Calculations on SiH3(NEt2) adsorbed on bare NiSi(010), in the setting Pnma, whose b is the shortest axis (coverage 0.89 per nm², intact) with r2SCAN+rVV10 (remark: the thin slab distorts; the surface is metastable, as it has a lower form) yield a shortest bond from adsorbate Si to surface Ni of 2.21 Å, a shortest bond from adsorbate N to surface Si of 1.97 Å, a shortest bond from adsorbate H to surface Ni of 1.58 Å, a largest change in Si-H bond length on adsorption of 0.226 Å, a largest change in Si-N bond length on adsorption of 0.158 Å and a largest change in C-N bond length on adsorption of 0.046 Å. Calculations on the Si2H6/NiAl(110) adsorption system with a bare substrate (1.08 intact molecules per nm²) with RPBE (remark: partly dissociated, with a bond stretched by over 18%) yield a shortest bond from adsorbate Si to surface Ni of 2.32 Å. With vdW-DF2, we obtain for adsorbed SiH2Cl2 on bare Ni(111) (coverage 1.20 per nm², reacted: split into SiHCl (on Ni), H (on Ni) and Cl (on Ni), 1 Si-H and 1 Si-Cl bonds opened) a shortest bond from adsorbate Si to surface Ni of 2.21 Å.